Relaxed structures from a DFT study of the gas-phase addition Nb((CH3)3CN)(N(CH3)2)3 + CH3OH → Nb((CH3)3CNH)(N(CH3)2)3(CH3O)

They can include metastable forms and fragments. Learned potentials proposed many of the starting structures.

A free molecule (11 C, 31 H, 4 N, 1 Nb and 1 O atoms, singlet), relaxed in ωB97X-D3(BJ):
48
pbc="F F F"
Nb -0.6 -0.015 -0.045
C 3.823 -0.233 -0.181
H 3.893 0.541 -0.963
H 3.809 -1.222 -0.669
H 4.73 -0.172 0.441
C 2.559 -0.032 0.668
C 2.617 1.355 1.325
H 2.655 2.139 0.552
H 1.727 1.527 1.945
H 3.509 1.455 1.966
C 2.505 -1.126 1.745
H 2.494 -2.121 1.272
H 1.595 -1.023 2.351
H 3.379 -1.068 2.414
N 1.392 -0.133 -0.224
H 1.684 -0.258 -1.183
C -0.524 -1.542 -2.729
H 0.5 -1.677 -3.136
H -0.714 -2.366 -2.03
H -1.223 -1.634 -3.584
N -0.659 -0.258 -2.065
C -0.372 0.807 -3.007
H -1.07 0.792 -3.868
H 0.652 0.708 -3.423
H -0.438 1.789 -2.52
C -1.029 2.925 0.36
H -1.786 3.357 1.043
H -0.127 2.708 0.948
H -0.767 3.703 -0.384
N -1.523 1.725 -0.287
C -2.699 1.969 -1.095
H -3.007 1.05 -1.614
H -3.545 2.318 -0.473
H -2.513 2.743 -1.866
C -1.156 -2.733 1.051
H -0.203 -2.443 1.516
H -1.882 -2.93 1.864
H -0.992 -3.683 0.506
N -1.631 -1.689 0.164
C -2.879 -2.014 -0.491
H -2.802 -2.953 -1.074
H -3.168 -1.212 -1.185
H -3.695 -2.146 0.246
C -0.506 0.624 3.181
H 0.4 0.343 3.752
H -1.374 0.125 3.652
H -0.645 1.717 3.285
O -0.392 0.264 1.848

The reactants' complex (11 C, 31 H, 4 N, 1 Nb and 1 O atoms, singlet), relaxed in ωB97X-D3(BJ):
48
pbc="F F F"
Nb 0.049 -0.211 0.686
C 2.815 0.336 -1.686
H 3.502 0.602 -2.506
H 2.914 -0.742 -1.485
H 3.12 0.883 -0.78
C 1.363 0.679 -2.049
C 1.228 2.184 -2.328
H 1.536 2.763 -1.443
H 0.185 2.442 -2.568
H 1.864 2.482 -3.178
C 0.92 -0.131 -3.277
H 1.005 -1.21 -3.074
H 1.549 0.108 -4.15
H -0.127 0.095 -3.532
N 0.506 0.338 -0.93
C -1.41 -2.521 -0.821
H -0.96 -3.526 -0.948
H -1.124 -1.902 -1.682
H -2.51 -2.65 -0.836
N -0.967 -1.9 0.411
C -1.358 -2.66 1.587
H -0.94 -2.211 2.503
H -2.458 -2.71 1.703
H -0.978 -3.699 1.537
C 2.504 -1.707 1.496
H 2.059 -2.313 0.689
H 3.489 -1.345 1.142
H 2.682 -2.381 2.357
N 1.621 -0.613 1.856
C 2.155 0.224 2.911
H 1.452 1.037 3.15
H 2.331 -0.359 3.837
H 3.121 0.684 2.623
C -1.667 0.931 2.759
H -1.394 1.644 3.56
H -1.387 -0.076 3.114
H -2.768 0.951 2.646
N -0.989 1.25 1.514
C -1.319 2.574 1.018
H -2.407 2.68 0.843
H -1.019 3.351 1.746
H -0.805 2.762 0.068
C -3.241 0.568 -1.35
H -4.154 1.155 -1.534
H -3.397 -0.445 -1.764
H -3.103 0.475 -0.257
O -2.16 1.238 -1.969
H -1.329 0.878 -1.609
